{"formula": "H2O on the Ru(0001) surface at a 2,4-dimethylpentadienyl precoverage of 1.3 nm⁻²", "case": "1.59 nm² cell, dmpd: 2,4-dimethylpentadienyl", "xc": "optB88-vdW//rev-vdW-DF2", "remark": "the same calculation in rev-vdW-DF2 missed its lab check on clean surfaces; the clean surface's cell may differ in width", "coverage-induced change in adsorption energy from the clean surface (positive if weaker) [eV]": 0.08}